Computed values

crystal & case & theory & remark & TS bond distance of the cleaving C–C bond [Å] & TS imaginary mode frequency with a frozen slab (absolute value) [1/cm] & net adsorbate charge at the transition state from Bader analysis [e] & ZPE correction to the forward barrier [eV] \\
\hline
decomposition of adsorbed CHCCCHCHC to adsorbed CCHCHC and adsorbed CHC on Rh(211) with 5.6 preadsorbed O atoms per nm² & periodic surface cell of 1.07 square nanometres & rev-vdW-DF2 & the layer rearranges into a higher form than its reference, and a lower one may exist; the search may have missed a lower arrangement of the layer & 1.93 & 101 & -0.88 & -0.08 \\